Formula; Space group; System; Theory; Result
cubic Ta4GeC3; P-43m, #215; in the unit cell of Ti4GeC3; PET-OMAD-S (machine-learned potential); bulk modulus 235 GPa
MgNiPCl; I-4m2; -; RPBE; formation energy -0.44 eV per atom